Relaxed structures from a DFT study of the reaction Si-CH3 + HBr → Si-Br + CH4 of one molecule with one Si-CH3 bond in organosilicate glass (SiCOH) with one methyl group to three Si (modelled as Si30C10O55H30)

They can include metastable forms, forms that only their symmetry keeps from distorting, and reference structures, such as a clean host or a free molecule. Many lattices were held, and may come from another functional. Learned potentials proposed many of the starting structures, and made any amorphous part.

A cell of the film after the gas was taken out (10 C, 30 H, 55 O and 30 Si atoms), relaxed in r2SCAN+rVV10:
125
Lattice="12.0529 -0.1665 0.149 -0.1665 11.8521 0.194 0.1479 0.1981 12.4905" pbc="T T T"
O 10.358 0.074 0.241
H 2.854 3.976 0.529
O 3.765 9.132 0.507
C 8.299 9.473 0.51
H 9.376 9.644 0.545
O 4.167 1.18 0.678
Si 2.585 1.56 0.732
Si 8.693 5.381 0.756
H 7.815 10.329 0.986
O 5.627 7.351 1.118
H 8.068 8.589 1.109
O 6.591 2.114 1.165
C 2.306 3.313 1.208
H 1.243 3.57 1.153
H 10.212 7.264 1.18
O 9.25 2.136 1.407
H 2.759 6.347 1.643
Si 10.059 0.765 1.669
Si 5.394 1.173 1.704
O 7.898 4.339 1.725
Si 4.363 8.202 1.703
O 1.828 0.538 1.776
C 9.679 6.528 1.789
Si 7.858 2.755 1.95
O 5.797 11.52 2.123
H 2.659 3.505 2.226
H 10.421 5.933 2.332
C 3.095 7.068 2.394
O 11.418 1.094 2.488
H 9.072 7.061 2.526
H 2.223 7.628 2.744
O 8.958 11.604 2.688
Si 0.674 0.476 2.912
O 4.923 9.145 2.91
O 4.858 1.723 3.144
H 11.692 7.732 3.149
H 3.504 6.508 3.241
Si 5.66 10.487 3.375
O 0.059 10.804 3.434
O 7.726 2.403 3.509
O 7.151 10.148 3.925
Si 8.541 10.96 4.107
C 11.695 7.917 4.225
O 1.196 1.176 4.266
H 0.636 7.838 4.464
O 4.815 11.254 4.543
Si 4.886 1.014 4.612
Si 11.304 9.664 4.619
O 9.695 9.943 4.562
H 10.972 7.238 4.688
O 8.521 0.333 4.968
Si 7.731 1.756 4.978
O 3.582 1.448 5.416
O 6.194 1.514 5.43
H 6.195 7.751 5.437
H 1.682 3.929 5.616
Si 1.976 1.485 5.658
O 8.47 2.811 5.928
H 6.826 6.168 5.926
H 5.086 6.491 6.007
O 11.76 9.997 6.136
C 6.077 6.934 6.155
C 1.438 3.113 6.303
H 0.353 3.113 6.461
O 1.678 0.334 6.755
H 11.922 6.654 7.022
H 1.916 3.314 7.267
Si 8.881 3.217 7.425
O 9.681 4.621 7.394
H 0.696 5.445 7.626
Si 11.269 10.1 7.665
Si 6.272 7.538 7.878
O 3.148 10.291 7.909
O 10.438 11.463 7.895
O 9.829 2.053 8.05
C 12.053 6.102 7.957
O 7.722 8.267 8.047
O 10.329 8.84 8.009
O 5.128 8.637 8.215
Si 1.867 11.232 8.19
O 8.047 0.078 8.277
O 7.536 3.337 8.311
H 3.591 4.644 8.372
O 0.556 10.29 8.438
Si 9.586 0.523 8.529
H 0.453 6.95 8.534
Si 10.445 5.469 8.575
O 6.155 6.295 8.928
Si 9.11 8.208 8.866
Si 4.412 9.916 8.862
O 5.38 11.215 8.892
H 3.052 6.156 9.121
O 9.487 6.661 9.126
O 2.369 0.266 9.319
C 3.542 5.196 9.317
Si 6.688 11.845 9.588
Si 7.122 3.004 9.847
O 10.642 4.448 9.813
O 6.575 1.486 9.953
H 2.915 4.622 10.008
Si 5.241 5.441 9.969
O 9.798 0.43 10.134
O 8.976 9.047 10.243
O 5.95 4.009 10.269
O 3.903 9.552 10.35
O 0.181 0.33 10.662
H 1.247 8.007 10.656
Si 1.776 0.245 10.827
O 8.445 3.194 10.769
O 7.138 10.907 10.814
Si 9.953 3.72 11.072
O 6.621 8.396 11.224
Si 10.867 0.852 11.266
Si 7.809 9.514 11.293
O 10.926 2.463 11.395
O 5.198 6.22 11.407
H 2.46 7.005 11.482
C 1.881 7.932 11.547
O 2.225 1.524 11.697
Si 2.974 9.409 11.671
O 2.05 10.746 11.782
Si 6.328 7.106 12.154
O 9.879 4.765 12.296
O 7.72 6.304 12.324
H 1.219 7.861 12.417

A cell of the film with the gas or its products, at a minimum along the reaction's path (1 Br, 10 C, 31 H, 55 O and 30 Si atoms), relaxed in r2SCAN+rVV10:
127
Lattice="11.9381 -0.1924 -0.2767 -0.1928 12.2302 -0.2485 -0.2786 -0.251 11.684" pbc="T T T"
C 9.152 9.797 -0.315
Si 3.604 7.675 -0.24
O 5.817 3.089 -0.06
O 3.079 9.205 -0.114
O 3.377 4.165 0.019
O 1.346 11.153 -0.048
O 0.789 4.606 0.065
O 2.448 6.633 0.175
Si 7.441 10.248 0.158
H 0.091 1.576 0.296
Si 4.252 2.821 0.265
O 10.327 5.092 0.646
H 9.806 9.881 0.556
Si 2.217 5.096 0.675
O 4.896 7.414 0.676
O 7.728 4.698 0.783
O 7.393 11.682 0.951
C 0.626 1.428 1.238
H 1.518 2.059 1.222
O 6.849 9.139 1.19
Si 0.901 11.914 1.307
H 9.385 2.167 1.51
Si 9.118 4.613 1.625
O 11.602 10.862 1.662
H -0.169 7.886 1.779
Si 5.836 8.05 1.806
O 4.15 2.484 1.87
H -0.007 1.785 2.057
H 1.466 8.418 2.213
C 9.432 2.934 2.291
O 2.093 11.879 2.439
O 6.483 1.458 2.508
C 2.219 5 2.512
O 6.678 6.867 2.477
Si 6.86 -0.103 2.566
C 0.437 8.328 2.578
O 5.286 11.297 2.558
H 10.423 2.899 2.754
H 2.063 3.971 2.854
H 3.177 5.349 2.916
H 1.425 5.621 2.935
O 8.981 5.677 2.858
O 4.887 8.721 2.938
Si 5.238 2.336 3.046
H 8.695 2.673 3.056
Si -0.237 9.945 3.13
H 0.449 7.637 3.43
O 10.184 9.588 3.386
O 5.845 3.772 3.492
Si 7.795 6.514 3.574
Si 4.87 10.165 3.649
O 7.631 11.861 3.599
Si 2.113 11.401 3.996
O 8.39 7.851 4.234
O 3.402 10.446 4.23
O 0.743 10.59 4.287
O 4.577 1.673 4.366
Si 9.432 8.993 4.674
O 7.082 5.683 4.768
O 5.987 10.206 4.836
Si 6.241 4.329 4.959
Si 7.339 11.103 5.002
O 2.443 0.435 5.254
H 10.009 5.282 5.29
Br -0.058 2.903 5.43
O 8.602 10.186 5.38
Si 3.738 1.289 5.695
O 7.184 3.218 5.722
O 10.532 8.413 5.689
O 4.86 4.621 5.775
H 0.92 3.807 5.96
C 9.988 5.661 6.316
O 7.294 -0.069 6.445
O 0.671 7.033 6.421
O 3.305 2.626 6.506
H 8.951 5.891 6.583
Si 11.034 7.143 6.551
O 4.665 0.371 6.653
Si 3.735 4.145 6.849
O 2.368 5.036 6.817
H 10.323 4.847 6.969
H 7.411 8.99 7.194
Si 7.406 3.077 7.331
Si 6.083 0.387 7.427
Si 1.852 6.486 7.384
O 3.155 7.459 7.399
O 6.401 1.912 7.875
O 8.887 2.773 7.907
O 6.984 4.53 7.897
O 11.005 7.603 8.118
O 5.594 6.684 8.229
C 7.624 9.335 8.209
H 8.492 9.998 8.165
O 4.387 4.319 8.329
H 2.203 9.673 8.296
O 5.829 11.625 8.444
Si 4.334 7.674 8.498
O 4.824 9.199 8.482
Si 5.746 5.149 8.717
H 7.904 8.45 8.791
H 1.198 11.039 8.772
O 1.208 6.406 8.884
Si 6.114 10.093 8.936
C 2.046 10.415 9.082
H 2.931 11.053 9.119
H 8.748 0.182 9.416
H 10.493 0.493 9.376
Si 9.169 2.568 9.524
Si -0.005 7.254 9.61
C 9.55 0.798 9.84
H 3.65 1.417 9.848
O 3.742 7.193 9.91
O 10.365 3.552 10.005
O 7.81 2.982 10.319
O 6.082 5.018 10.285
O 11.079 6.081 10.28
O 0.485 8.521 10.475
O 6.169 10.112 10.558
H 9.284 10.196 10.59
Si 1.607 9.69 10.714
H 9.599 0.583 10.913
C 3.423 1.178 10.894
H 2.354 0.966 10.965
Si 10.982 4.651 11.026
H 8.918 8.514 11.006
H 3.973 0.266 11.155
Si 6.726 3.818 11.18

A cell of the film with the gas or its products, at a minimum along the reaction's path (1 Br, 10 C, 31 H, 55 O and 30 Si atoms), relaxed in r2SCAN+rVV10:
127
Lattice="11.9381 -0.1924 -0.2767 -0.1928 12.2302 -0.2485 -0.2786 -0.251 11.684" pbc="T T T"
C 9.149 9.744 -0.281
O 3.014 9.206 -0.153
O 5.828 3.103 -0.054
O 1.298 11.162 -0.076
O 3.391 4.174 0.02
O 0.799 4.573 0.023
O 2.412 6.63 0.133
Si 7.449 10.24 0.186
H 0.049 1.586 0.294
Si 4.264 2.83 0.266
Si 2.209 5.095 0.648
O 10.356 5.086 0.631
H 9.787 9.762 0.606
O 4.825 7.443 0.711
O 7.766 4.674 0.773
O 7.44 11.664 0.996
C 0.613 1.442 1.218
H 1.512 2.06 1.16
O 6.82 9.127 1.192
Si 0.878 11.925 1.286
Si 9.149 4.645 1.628
H 11.731 7.704 1.554
H 9.531 2.205 1.665
O 11.583 10.884 1.659
Si 5.797 8.057 1.823
O 4.165 2.492 1.872
H 0.014 1.818 2.053
H 1.434 8.459 2.198
C 9.49 3.014 2.402
O 2.083 11.89 2.408
O 6.508 1.467 2.495
C 2.183 5.015 2.486
O 6.623 6.847 2.472
Si 6.883 -0.093 2.587
C 0.419 8.361 2.601
O 5.305 11.311 2.567
H 2.057 3.984 2.833
O 8.992 5.768 2.804
H 10.447 3.04 2.936
H 3.119 5.399 2.908
H 1.36 5.614 2.889
Si 11.685 9.792 2.865
Si 5.264 2.346 3.039
O 4.886 8.742 2.977
H 8.713 2.757 3.129
O 10.169 9.636 3.403
O 5.874 3.782 3.48
Si 7.782 6.548 3.543
H 0.472 7.688 3.464
O 7.633 11.892 3.639
Si 4.872 10.194 3.669
Si 2.109 11.441 3.973
O 8.328 7.915 4.182
O 3.399 10.495 4.229
O 0.737 10.639 4.284
O 4.614 1.681 4.364
Si 9.401 9.013 4.668
O 7.136 5.681 4.751
Si 6.264 4.345 4.945
O 5.975 10.244 4.867
Si 7.336 11.129 5.036
H 10.247 5.236 5.101
O 2.436 0.497 5.211
O 8.589 10.196 5.411
Si 3.743 1.326 5.681
O 7.192 3.227 5.72
O 10.482 8.361 5.655
O 4.889 4.652 5.759
Br 11.439 1.384 6.027
C 10.183 5.534 6.152
H 9.126 5.616 6.425
O 0.727 7.132 6.394
O 7.286 -0.045 6.481
O 3.314 2.67 6.475
Si 11.066 7.107 6.485
H 10.28 1.972 6.635
O 4.645 0.397 6.657
Si 3.744 4.188 6.825
H 10.623 4.73 6.754
O 2.415 5.112 6.793
H 7.425 9.047 7.223
Si 7.389 3.092 7.33
Si 6.058 0.412 7.443
Si 1.89 6.544 7.358
O 3.184 7.528 7.406
O 6.377 1.942 7.881
O 8.882 2.754 7.887
O 7.01 4.551 7.902
O 10.948 7.515 8.064
O 5.614 6.708 8.233
C 7.638 9.397 8.236
H 8.502 10.064 8.186
O 4.411 4.337 8.308
H 2.199 9.712 8.266
Si 4.358 7.703 8.512
O 4.846 9.226 8.524
O 5.806 11.663 8.47
Si 5.759 5.169 8.713
H 1.193 11.083 8.731
O 1.223 6.446 8.85
H 7.925 8.514 8.818
Si 6.123 10.138 8.966
C 2.029 10.45 9.055
H 2.918 11.082 9.116
H 8.759 0.173 9.404
H 10.502 0.494 9.365
Si 9.166 2.559 9.518
Si -0.023 7.25 9.561
C 9.556 0.794 9.829
H 3.647 1.442 9.846
O 3.768 7.196 9.917
O 10.357 3.554 9.982
O 7.801 2.976 10.291
O 6.095 5.027 10.284
O 11.1 6.073 10.261
O 0.424 8.556 10.396
O 6.186 10.163 10.587
Si 1.557 9.708 10.669
H 9.324 10.16 10.664
H 9.605 0.58 10.902
C 3.441 1.186 10.892
H 2.377 0.953 10.974
Si 10.995 4.643 11
H 8.884 8.477 10.995
H 4.014 0.284 11.135
Si 6.737 3.822 11.173
Si 3.287 7.435 11.43

A cell of the film with the gas or its products, at a minimum along the reaction's path (1 Br, 10 C, 31 H, 55 O and 30 Si atoms), relaxed in r2SCAN+rVV10:
127
Lattice="11.9381 -0.1924 -0.2767 -0.1928 12.2302 -0.2485 -0.2786 -0.251 11.684" pbc="T T T"
C 9.166 9.8 -0.403
Si 3.544 7.539 -0.188
O 2.952 9.044 -0.115
H 0.262 1.441 -0.009
O 5.737 2.965 -0.042
O 1.235 10.999 -0.042
O 3.283 3.991 0.092
Si 7.476 10.231 0.155
Si 4.187 2.647 0.289
O 2.459 6.478 0.379
H 9.869 9.89 0.427
Si 2.083 4.925 0.605
O 10.303 4.89 0.65
O 4.929 7.4 0.603
O 7.71 4.493 0.795
C 0.529 1.335 1.045
O 7.437 11.647 0.984
O 6.94 9.067 1.16
H 1.369 2.001 1.257
H 11.522 7.722 1.347
Si 0.786 11.847 1.259
H 11.628 1.493 1.375
H 9.397 2.024 1.711
Si 9.09 4.469 1.656
Si 5.863 8.022 1.745
O 11.479 10.852 1.668
O 4.108 2.271 1.877
H 1.258 8.364 1.981
C 9.44 2.844 2.436
O 6.626 6.803 2.447
C 0.254 8.279 2.411
O 1.978 11.857 2.389
O 5.28 11.314 2.523
Si 6.882 -0.124 2.584
O 6.511 1.442 2.559
Br 1.653 4.561 2.741
O 8.915 5.587 2.835
O 4.895 8.756 2.804
Si 11.598 9.689 2.809
H 10.439 2.855 2.888
Si 5.188 2.231 3.069
H 8.713 2.624 3.224
H 0.3 7.518 3.198
O 10.1 9.534 3.397
O 5.693 3.707 3.503
H 3.957 6.4 3.578
Si 7.725 6.42 3.553
Si 4.837 10.157 3.574
O 7.615 11.798 3.636
H 2.784 7.691 3.938
Si 2.036 11.338 3.93
O 3.356 10.42 4.126
O 8.324 7.751 4.221
O 0.701 10.468 4.221
O 4.543 1.547 4.386
C 3.416 6.917 4.372
O 6.99 5.591 4.739
Si 9.359 8.897 4.67
O 5.916 10.146 4.795
H 2.793 6.195 4.891
Si 6.129 4.251 4.965
Si 7.279 11.014 5.015
H 4.127 7.368 5.064
O 2.346 0.359 5.213
H 10.043 5.163 5.197
O 8.518 10.067 5.404
Si 3.655 1.181 5.689
O 7.083 3.13 5.704
O 10.468 8.293 5.658
O 4.784 4.522 5.839
C 9.98 5.504 6.236
O 7.207 -0.186 6.475
O 3.226 2.509 6.513
H 8.927 5.666 6.485
O 0.612 6.938 6.453
Si 10.965 7.024 6.523
O 4.553 0.232 6.646
Si 3.648 4.023 6.898
H 10.349 4.692 6.875
O 2.301 4.926 6.925
H 7.22 8.864 7.2
Si 7.291 2.958 7.311
Si 5.968 0.262 7.426
Si 1.758 6.368 7.445
O 3.036 7.376 7.497
O 6.275 1.799 7.851
O 8.773 2.618 7.87
O 6.906 4.41 7.912
O 10.867 7.49 8.09
H 8.35 9.859 8.128
C 7.476 9.208 8.207
O 5.483 6.551 8.287
H 2.087 9.522 8.298
O 4.325 4.152 8.379
O 5.691 11.497 8.44
Si 4.22 7.527 8.593
O 4.708 9.052 8.671
Si 5.668 5.009 8.751
H 7.765 8.319 8.778
H 1.056 10.869 8.773
O 1.054 6.283 8.924
Si 6.008 9.991 8.988
C 1.916 10.261 9.083
H 2.789 10.916 9.12
H 10.43 0.379 9.308
H 8.696 0.035 9.427
Si 9.066 2.425 9.483
Si -0.17 7.146 9.601
C 9.502 0.673 9.808
H 3.551 1.334 9.831
O 10.235 3.453 9.94
O 3.59 6.957 9.96
O 7.709 2.803 10.299
O 6.039 4.881 10.316
O 10.869 6.003 10.267
O 0.337 8.391 10.489
H 9.25 10.193 10.475
O 6.152 10.114 10.599
Si 1.483 9.538 10.717
H 9.603 0.48 10.881
C 3.366 1.039 10.871
H 8.914 8.514 10.922
H 2.31 0.783 10.968
Si 10.858 4.543 10.957
H 3.96 0.14 11.074
Si 6.668 3.661 11.192
O 0.451 4.294 11.506

A cell of the film after the reaction, with the volatile product taken out (1 Br, 9 C, 27 H, 55 O and 30 Si atoms), relaxed in r2SCAN+rVV10:
122
Lattice="11.9381 -0.1924 -0.2767 -0.1928 12.2302 -0.2485 -0.2786 -0.251 11.684" pbc="T T T"
C 9.061 9.596 -0.28
O 2.934 9.08 -0.145
O 1.193 11.015 -0.067
O 5.737 2.998 -0.039
O 0.702 4.459 0.025
H 0.254 1.512 0.104
O 3.29 4.028 0.061
O 2.337 6.501 0.099
Si 7.362 10.102 0.183
Si 4.186 2.686 0.293
Si 2.114 4.982 0.593
O 10.26 4.987 0.62
H 9.693 9.613 0.61
O 4.746 7.302 0.7
O 7.669 4.593 0.765
O 7.358 11.527 0.989
C 0.556 1.346 1.141
O 6.729 8.992 1.189
Si 0.782 11.829 1.271
H 1.415 1.988 1.355
H 11.625 7.704 1.401
H 11.68 1.487 1.514
H 9.366 2.095 1.613
Si 9.053 4.541 1.616
O 11.463 10.839 1.663
Si 5.705 7.924 1.822
O 4.09 2.334 1.887
H 1.326 8.41 2.116
Si 6.607 12.002 2.331
C 9.384 2.896 2.361
O 1.984 11.785 2.394
O 6.435 1.334 2.491
O 6.531 6.723 2.483
C 0.302 8.3 2.491
O 5.217 11.182 2.552
H 10.366 2.893 2.847
Br 2.053 4.954 2.803
O 8.908 5.65 2.804
Si 11.578 9.705 2.833
O 4.78 8.617 2.957
Si 5.194 2.209 3.051
H 8.632 2.651 3.117
H 0.333 7.559 3.297
O 10.071 9.533 3.392
O 5.809 3.645 3.48
Si 7.696 6.425 3.547
O 7.544 11.752 3.634
Si 4.773 10.067 3.652
Si 2.013 11.328 3.957
O 8.246 7.793 4.18
O 3.301 10.379 4.207
O 0.641 10.522 4.262
O 4.557 1.541 4.381
Si 9.315 8.897 4.658
O 7.058 5.555 4.754
Si 6.192 4.214 4.945
O 5.875 10.106 4.851
Si 7.233 10.993 5.03
H 10.15 5.135 5.083
O 2.349 0.378 5.201
O 8.495 10.071 5.409
O 10.407 8.257 5.641
Si 3.657 1.196 5.683
O 7.124 3.101 5.719
O 4.815 4.519 5.755
C 10.086 5.433 6.135
H 9.029 5.531 6.401
O 0.646 7.015 6.376
O 7.177 -0.181 6.472
O 3.223 2.545 6.468
Si 10.985 6.996 6.466
O 4.539 0.268 6.678
H 10.506 4.62 6.739
Si 3.662 4.064 6.809
O 2.334 4.991 6.766
H 7.356 8.929 7.223
Si 7.319 2.96 7.329
Si 1.809 6.422 7.334
Si 5.964 0.288 7.444
O 3.102 7.407 7.391
O 6.289 1.818 7.872
O 8.795 2.623 7.907
O 6.922 4.421 7.896
O 10.875 7.402 8.047
O 5.531 6.582 8.22
C 7.563 9.278 8.237
H 8.425 9.948 8.193
O 4.315 4.218 8.299
H 2.13 9.596 8.277
Si 4.279 7.582 8.492
O 4.77 9.105 8.502
O 5.724 11.543 8.476
Si 5.671 5.041 8.699
H 1.127 10.967 8.746
O 1.143 6.315 8.828
H 7.849 8.396 8.819
Si 6.043 10.015 8.961
C 1.96 10.329 9.069
H 2.85 10.957 9.138
H 10.372 0.345 9.364
H 8.63 0.05 9.509
Si 9.072 2.432 9.524
Si -0.1 7.123 9.539
C 9.458 0.671 9.87
H 3.551 1.318 9.857
O 3.686 7.088 9.902
O 10.272 3.423 9.989
O 11.022 5.946 10.238
O 7.715 2.86 10.313
O 5.994 4.905 10.274
O 0.356 8.418 10.385
O 6.098 10.025 10.583
Si 1.474 9.578 10.675
H 9.242 10.009 10.666
H 9.567 0.487 10.944
C 3.367 1.053 10.905
H 2.311 0.8 11.009
Si 10.891 4.528 10.992
H 8.792 8.327 10.999
H 3.962 0.161 11.133
Si 6.645 3.714 11.174
Si 3.22 7.318 11.418

A cell of the film after the reaction, with the volatile product taken out (1 Br, 9 C, 27 H, 55 O and 30 Si atoms), relaxed in r2SCAN+rVV10:
122
Lattice="11.9381 -0.1924 -0.2767 -0.1928 12.2302 -0.2485 -0.2786 -0.251 11.684" pbc="T T T"
C 9.064 9.628 -0.282
O 5.75 2.964 -0.085
O 2.932 9.071 -0.149
O 1.199 11.008 -0.058
O 3.31 4.019 0.033
O 0.718 4.442 0.024
H 0.258 1.5 0.115
O 2.349 6.489 0.104
Si 7.362 10.121 0.185
Si 4.198 2.669 0.261
O 10.262 4.935 0.617
Si 2.134 4.964 0.583
H 9.702 9.66 0.603
O 4.752 7.311 0.707
O 7.668 4.548 0.773
O 7.354 11.544 0.996
C 0.571 1.339 1.15
O 6.734 9.007 1.189
H 1.437 1.976 1.35
Si 0.792 11.822 1.281
H 11.634 7.704 1.395
H 11.705 1.49 1.53
H 9.377 2.057 1.637
Si 9.055 4.503 1.621
O 11.473 10.833 1.675
Si 5.719 7.931 1.823
O 4.106 2.323 1.856
H 1.336 8.4 2.115
Si 6.611 12.006 2.346
C 9.386 2.864 2.38
O 1.993 11.775 2.406
O 6.441 1.339 2.519
O 6.556 6.729 2.467
C 0.311 8.291 2.489
O 5.222 11.186 2.571
Br 2.091 4.922 2.795
O 8.911 5.62 2.802
Si 11.589 9.693 2.84
H 10.363 2.866 2.875
Si 5.187 2.216 3.043
O 4.8 8.615 2.969
H 8.628 2.623 3.131
H 0.339 7.543 3.289
O 10.083 9.52 3.4
O 5.793 3.656 3.47
Si 7.708 6.413 3.541
O 7.556 11.743 3.641
Si 4.783 10.064 3.666
Si 2.021 11.316 3.969
O 8.272 7.771 4.182
O 3.31 10.368 4.221
O 0.651 10.506 4.271
O 4.522 1.565 4.365
O 7.05 5.555 4.747
Si 9.329 8.883 4.666
Si 6.184 4.214 4.938
O 5.885 10.103 4.866
Si 7.247 10.985 5.038
H 10.167 5.137 5.068
O 2.35 0.366 5.215
O 8.503 10.055 5.413
Si 3.655 1.199 5.681
O 7.12 3.099 5.705
O 10.419 8.253 5.657
O 4.811 4.513 5.756
C 10.093 5.424 6.122
H 9.033 5.518 6.38
O 0.651 7.006 6.393
O 7.2 -0.188 6.48
O 3.224 2.538 6.485
Si 10.989 6.984 6.476
O 4.562 0.271 6.652
H 10.507 4.605 6.722
Si 3.666 4.057 6.821
O 2.337 4.983 6.787
H 7.358 8.934 7.233
Si 7.327 2.961 7.315
Si 5.977 0.288 7.437
Si 1.814 6.415 7.351
O 3.108 7.399 7.402
O 6.302 1.818 7.866
O 8.808 2.628 7.884
O 6.932 4.421 7.884
O 10.868 7.375 8.06
O 5.542 6.581 8.223
C 7.562 9.285 8.247
H 8.424 9.956 8.203
O 4.329 4.214 8.305
H 2.111 9.574 8.279
Si 4.288 7.576 8.5
O 4.77 9.102 8.515
O 5.717 11.545 8.47
Si 5.687 5.039 8.698
H 1.104 10.944 8.741
O 1.149 6.312 8.847
H 7.848 8.404 8.831
Si 6.04 10.021 8.966
C 1.942 10.313 9.066
H 2.83 10.946 9.125
H 10.39 0.337 9.326
H 8.649 0.045 9.472
Si 9.094 2.427 9.499
Si -0.102 7.112 9.554
C 9.478 0.664 9.835
H 3.535 1.311 9.829
O 3.7 7.074 9.91
O 10.3 3.411 9.965
O 7.744 2.856 10.298
O 6.022 4.897 10.271
O 11.027 5.934 10.26
O 0.344 8.413 10.397
O 6.094 10.045 10.588
Si 1.468 9.569 10.679
H 9.232 10.041 10.655
H 9.588 0.476 10.908
C 3.362 1.04 10.877
H 2.307 0.788 10.992
Si 10.904 4.505 10.992
H 8.804 8.357 11.004
H 3.959 0.146 11.093
Si 6.662 3.692 11.161
Si 3.226 7.312 11.421

A cell of the film after the gas was taken out (10 C, 30 H, 55 O and 30 Si atoms), relaxed in r2SCAN+rVV10:
125
Lattice="11.9381 -0.1924 -0.2767 -0.1928 12.2302 -0.2485 -0.2786 -0.251 11.684" pbc="T T T"
C 9.136 9.719 -0.273
O 3.014 9.186 -0.136
O 1.289 11.133 -0.064
O 5.825 3.1 -0.033
O 3.377 4.144 0.021
O 0.789 4.559 0.062
O 2.411 6.607 0.124
H 0.091 1.563 0.243
Si 7.436 10.218 0.193
Si 4.263 2.811 0.283
O 10.344 5.086 0.64
H 9.78 9.762 0.608
Si 2.211 5.079 0.658
O 4.823 7.414 0.713
O 7.747 4.702 0.775
O 7.427 11.643 1.001
C 0.607 1.425 1.195
H 1.504 2.048 1.182
O 6.808 9.107 1.202
Si 0.867 11.911 1.289
H 11.726 7.708 1.54
H 9.484 2.205 1.629
Si 9.129 4.647 1.627
O 11.568 10.88 1.667
Si 5.784 8.037 1.83
O 4.158 2.483 1.891
H -0.037 1.803 1.994
H 1.428 8.451 2.209
C 9.45 3.003 2.38
O 2.068 11.881 2.414
O 6.497 1.446 2.497
C 2.218 5.022 2.497
O 6.607 6.834 2.494
Si 6.869 -0.114 2.591
C 0.407 8.355 2.598
O 5.289 11.293 2.57
O 8.983 5.757 2.816
H 10.407 3.011 2.914
H 2.075 3.998 2.858
H 3.173 5.387 2.894
H 1.42 5.647 2.909
Si 11.674 9.783 2.869
O 4.86 8.725 2.972
Si 5.263 2.332 3.051
H 8.668 2.743 3.099
O 10.16 9.626 3.413
O 5.883 3.764 3.488
H 0.445 7.672 3.455
Si 7.773 6.534 3.559
O 7.616 11.87 3.644
Si 4.853 10.175 3.669
Si 2.097 11.433 3.979
O 8.323 7.901 4.195
O 3.383 10.481 4.232
O 0.724 10.631 4.29
O 4.617 1.667 4.379
Si 9.393 9.001 4.678
O 7.132 5.666 4.768
O 5.959 10.217 4.865
Si 6.267 4.325 4.957
Si 7.315 11.107 5.041
H 10.218 5.248 5.102
O 2.429 0.487 5.217
O 8.577 10.185 5.416
Si 3.737 1.313 5.691
O 7.196 3.21 5.729
O 10.476 8.36 5.669
O 4.884 4.631 5.758
C 10.157 5.539 6.156
H 9.101 5.638 6.425
O 0.717 7.121 6.396
O 7.265 -0.069 6.484
O 3.299 2.658 6.479
Si 11.057 7.1 6.495
O 4.631 0.387 6.675
Si 3.737 4.176 6.823
H 10.575 4.721 6.754
O 2.408 5.101 6.782
H 7.423 9.035 7.233
Si 7.4 3.075 7.34
Si 1.884 6.531 7.355
O 3.177 7.516 7.405
Si 6.05 0.401 7.454
O 6.377 1.929 7.887
O 8.88 2.748 7.913
O 6.999 4.537 7.9
O 10.948 7.503 8.074
O 5.608 6.696 8.23
C 7.634 9.386 8.246
H 8.497 10.054 8.198
O 4.396 4.33 8.307
H 2.207 9.698 8.281
Si 4.353 7.691 8.509
O 4.841 9.215 8.517
O 5.8 11.653 8.482
Si 5.75 5.155 8.71
O 1.221 6.426 8.848
H 7.92 8.504 8.829
H 1.199 11.065 8.752
Si 6.116 10.125 8.972
C 2.035 10.43 9.073
H 2.923 11.061 9.143
H 8.718 0.165 9.439
H 10.465 0.459 9.396
Si 9.158 2.547 9.531
Si -0.023 7.227 9.567
C 9.525 0.777 9.858
H 3.674 1.392 9.873
O 3.765 7.192 9.916
O 10.362 3.522 10.008
O 7.801 2.976 10.318
O 6.077 5.015 10.282
O 11.103 6.046 10.263
O 0.429 8.53 10.405
O 6.172 10.139 10.594
Si 1.557 9.683 10.684
H 9.302 10.12 10.652
H 9.572 0.57 10.932
C 3.457 1.151 10.921
H 2.394 0.917 10.997
Si 10.99 4.624 11.017
H 8.873 8.442 11.027
H 4.031 0.255 11.181
Si 6.727 3.823 11.181
Si 3.288 7.415 11.432
